Computed values

We ran r2SCAN+rVV10 on Ti2K5S6 [C2/c, #15] and found that its ⟨V_Bader⟩(K) is 22.7 Å^3, its ⟨V_Bader⟩(Ti) is 10.8 Å^3 and its ⟨V_Bader⟩(S) is 40.4 Å^3.
When SrCa3Se4 [Cmmm] is calculated with r2SCAN+rVV10, the effective hole mass along the crystallographic c axis is 0.76 m0, the effective hole mass parallel to a is 0.77 m0 and the m*_h,b is 0.78 m0.
When SnGa3Ir4Ca2 [P-4m2, #115] is calculated with r²SCAN, the electronic density of states at the Fermi level N(E_F) is 0.40 per eV per atom.
We ran r²SCAN on Zn5AgSr6 [Cmmm, #65] and found that its closest Sr–Zn contact distance is 3.31 Å and its closest Sr–Ag contact distance is 3.36 Å.